Formula; Space group; System; Method; Result
MnFe; Cmmm; -; r²SCAN; net magnetic moment 3.26 μB per atom
Mg3Hg2SeTe4; R3m; -2% biaxial strain in the (0001) plane; HSE; "calculated smallest direct gap 1.193 eV; energy relative to the unstrained cell 6.381 meV/atom; mean in-plane stress, positive in tension -1.575 GPa"
Rb2LaInO4; P2/m; -; GGA-PBEsol; mean electron effective mass 0.31 electron masses
Cs2AgRhCl6; Fm-3m; -; PET-OMAD-S (machine-learned potential); bulk modulus 36 GPa